When orthorhombic SnSr₂Te₃Se in Ama2 is calculated with r2SCAN meta-GGA, the theoretical direct band gap is 1.600 eV.
When trigonal Bi₂CaBaLi₂ in P-3m1 is calculated with HSE06 hybrid DFT, the theoretical direct band gap is 1.166 eV.
When trigonal InRbAsH in P3m1 is calculated with WC, the theoretical direct band gap is 0.723 eV.
When tetragonal VTlK₂Se₄ in I-42m (+1% uniaxial strain along [001]) is calculated with WC, the theoretical direct band gap is 1.203 eV.
When trigonal ZnLiRbTe₂ in P3m1 is calculated with MVS, the theoretical direct band gap is 1.955 eV.
We ran HSE06 hybrid DFT on rhombohedral SnHgF₆ in R-3 (on the lattice of HgPbF6) and found that its theoretical direct band gap is 4.427 eV.
When LiCu3O2 in P2 is calculated with r2SCAN meta-GGA, the theoretical direct band gap is 1.362 eV.
When hexagonal molybdenum dinitride in P6₃/mmc (+0.8% uniaxial strain along [1-100]) is calculated with DFT-LDA, the theoretical direct band gap is 1.336 eV.
When wurtzite zinc sulfide in P6₃mc (+2% biaxial strain in the (10-10) plane) is calculated with LAK, the theoretical direct band gap is 3.008 eV. Measurements on unstrained ZnS (2H, P63mc) find a band gap of 3.91 eV (2 K, gap at Gamma).
We ran HSE06 hybrid DFT on monoclinic BiAgBaS₃ in P2₁/m and found that its theoretical direct band gap is 1.927 eV.
We ran HSE06 hybrid DFT on rhombohedral IrCsS₂ in R-3m and found that its theoretical direct band gap is 2.506 eV.
We ran r2SCAN+rVV10 on monoclinic Zn₅CdS₄Te₂ in Cm and found that its theoretical direct band gap is 1.278 eV.
When stannite HgCu₂GeTe₄ in I-42m is calculated with HSE06 hybrid DFT, the theoretical direct band gap is 0.436 eV and the hole conductivity effective mass (directional harmonic mean) is 0.115 m₀.
When rhombohedral AlGaIn₃N₅ in R3m (-1.5% biaxial strain in the (10-10) plane) is calculated with GW (G0W0 from HSE06), the theoretical direct band gap is 1.318 eV.
We ran HSE12s on tetragonal titanium orthosilicate in I-4 (-1.5% biaxial strain in the (001) plane) (remark: doubtful: the result may owe much to the strain of another method's geometry) and found that its theoretical direct band gap is 6.533 eV.
When GeCl2 in P212121 is calculated with HISS, the theoretical direct band gap is 3.775 eV.